clean (0001) surface of cobalt, surface Co atom (bonded to 2 H and 9 Co; 0.1 Å above the adsorbate-free surface's top heavy atom) beside the adsorbed product of the step H2 → H* + H* (H2 dissociates at a bond to H), surface coverage 1.19 nm⁻²; r2SCAN on r2SCAN+rVV10 geometries (remark: the product may have lower forms); atoms-in-molecules (AIM) charge on Co in the ground state: 0.15 e; Co Bader charge (core-hole state, incl. hole charge): 0.02 e; Co local magnetic moment (spin part, ground state): 1.77 Bohr magnetons; local spin magnetic moment on Co in the core-hole state: 0.37 Bohr magnetons